First-principles data

| Compound | Symmetry | Case | Functional | Result |
|---|---|---|---|---|
| HfVN2 | P-6m2 | (0001) biaxial strain, ε = +1.2% | DFT (r2SCAN) | mean atomic volume 10.3 Å^3/atom |
| ScGa2AlO6 | R3 | - | MACE-MPA-0+D3(BJ) (machine-learned potential) | ΔH_f -2.77 eV per atom |